DFT results

Formula & Case & Theory & Remark & Initial-state adsorption energy E$_{ads}$ (negative values indicate binding) [eV] \\
\hline
fluorine-passivated α-Al$_2$O$_3$(0001) with 10.2 fluorine atoms per nm² & ligand transfer F* + BCl3 → Cl* + BFCl2, which hands Cl to a top Al atom (originally bonded to 2 O and 2 F; already with 2 Cl in place of as many F), cell area 1.37 nm² & r2SCAN+rVV10 & not checked against measurements; the starting surface has a lower form & -0.51 \\